DFT results

monoclinic gallium oxide, sulfur dopant on an oxygen site paired with a nitrogen dopant on an oxygen site, charge 0, spin 1/2, on the O site with 3 Ga at a mean 1.91 Å and the O site with 3 Ga at a mean 1.87 Å, about C1 symmetry, nucleus: Ga with 2 O at 1.82 to 1.84 Å, 1 N at 1.86 Å and 1 S at 2.19 Å, 1.86 Å from the atom with the most spin | r2SCAN on HSE06 geometries (remark: this charge is never the stable one) | ⁶⁹Ga quadrupole coupling constant: -21.4 MHz | site spin magnetisation (Voronoi-cell integration): -0.005 electrons
gallium nitride, rhodium in an interstitial position, charge +1, spin 1, about C3v symmetry, nucleus: Ga with 4 N at 1.92 to 2.02 Å and 1 Rh at 2.60 Å, 2.6 Å from the atom with the most spin, mean of 3 alike | hybrid DFT (HSE06) | ⁶⁹Ga quadrupole coupling constant: -18.3 MHz | nuclear quadrupole coupling asymmetry η: 0.66 | site spin magnetisation (Voronoi-cell integration): -0.004 electrons | s contribution to the site's PAW-sphere spin magnetisation: -0.001 electrons | p-orbital spin population in the atom's PAW sphere: -0.001 electrons